Bi2RhBa (Cmcm, #63) | r2SCAN+rVV10 | λ at the reflectance dip: 410 nm | R at the reflectance dip: 35 %
Au3Ir2Zr3 (P-62m, #189) | r²SCAN | λ at the reflectance dip: 540 nm | R at the reflectance dip: 46 %